Q: What does Tersoff (force field) give for the GaN(10-10) surface (5.6 Å film)?
A: The surface energy is 1.9 J/m².

Task: estimate the MACE-MPA-0 (machine-learned potential) result for the (11-20) surface of CuPt-ordered InGaSb2 [R3m] (6.6 Å film).
Answer: surface energy 0.4 J/m²

Q: What does GGA-PBE give for the fcc Tc(0 0 1) surface (15.5 Å film)?
A: The surface energy is 3.0 J/m².

Q: What does LDA give for the monoclinic Ni3Sn2Sb2(0 0 1) surface [C2/m, monoclinic] (10.1 Å film)?
A: The surface energy is 0.9 J/m².

Task: estimate the GGA-PBEsol result for the tetragonal HfO2(1 0 0) surface (7.1 Å film).
Answer: surface energy 1.2 J/m²

Task: estimate the GGA-PBE result for the β-NiAl(1 1 0) surface (14.2 Å film).
Answer: surface energy 1.7 J/m²

Q: What does GGA-PBEsol give for the orthorhombic PtNiSi2(1 0 0) surface [Pmn21, orthorhombic] (5.3 Å film) (remark: doubtful: it includes the strain energy of another functional's geometry)?
A: The surface energy is 1.9 J/m².

In experiments on ZrO2 (tetragonal, P42/nmc), the mean surface energy is 0.9 J/m² (powder, nanostructure, surface enthalpy, nanocrystalline, area from XRD crystallite size, oxide melt solution calorimetry).
Task: estimate the GGA-PBEsol result for the t-ZrO2(1 0 0) surface (5.4 Å film) (remark: doubtful: it includes the strain energy of another functional's geometry).
Answer: surface energy 1.8 J/m²